Computed values

1. CuGaSi2O6 (space group R3), -1% biaxial strain in the (0001) plane: HSE06 strain normal to the (0001) plane 0.660 %
2. CdMoNbC (space group P-3m1): r2SCAN volume 15.2 Å³ per atom
3. TaHfO4 (space group P4/nmm): r2SCAN volume 10.5 Å³ per atom
4. La2AlTe (space group R-3m): SevenNet-l3i5 (machine-learned potential) (remark: doubtful: it relaxed to a cell whose proportions differ from the given one's by over 8%) shear modulus (Hill average) 17.45 GPa, Young's modulus (Hill average) 45.96 GPa, elastic constant C11 63.15 GPa, elastic constant C12 23.03 GPa, elastic constant C13 36.93 GPa, elastic constant C33 57.37 GPa
5. Al4Ga2HgLa (space group P4/mmm): PBEsol volume 20.1 Å³ per atom
6. Pd4AuSc (space group F-43m), in the unit cell of ErAuPd4: PBEsol longitudinal speed of sound in a polycrystal 4.400 km/s, transverse speed of sound in a polycrystal 2.280 km/s, elastic Debye temperature 296.2 K
7. Sr2Cs2PAs (space group P4mm): PET-OMAD-S (machine-learned potential) elastic constant C44 3.99 GPa, Poisson's ratio (Hill average) 0.311, longitudinal speed of sound in a polycrystal 2.780 km/s, transverse speed of sound in a polycrystal 1.457 km/s, elastic Debye temperature 143.6 K
8. B7NSb6 (space group I-4m2): PET-OMat-S (machine-learned potential) lowest optical phonon at the zone centre (negative if imaginary) -566.8 cm⁻¹
9. AlAgMg2S4 (space group Aem2): SOGGA11 volume 22.7 Å³ per atom
10. GeHfO3 (space group R3m): RPA@r2SCAN energy of formation -2.63 eV per atom
11. Ga5AlCu2Gd2 (space group Amm2): r2SCAN energy of formation -0.51 eV per atom
12. Ag4Sr (space group I4/mmm), (100) plane strained biaxially by -1.6%: r2SCAN density of states within about 0.2 eV of the Fermi level 0.334 states/eV per atom, energy relative to the unstrained cell 1.254 meV/atom, mean in-plane stress, positive in tension -0.674 GPa
13. Cu2Ag2Pd3 (space group C2/m): r2SCAN lowest optical phonon at the zone centre (negative if imaginary) 91.50 cm⁻¹
14. Pt7Ti (space group P-6m2): EAM (force field) volume 15.4 Å³ per atom
15. InZnY2 (space group P4/mmm): MS2 (remark: doubtful: it includes the strain energy of another functional's geometry) energy of formation -0.50 eV per atom
16. Ni3FeB4 (space group Pmm2): PBEsol volume 7.8 Å³ per atom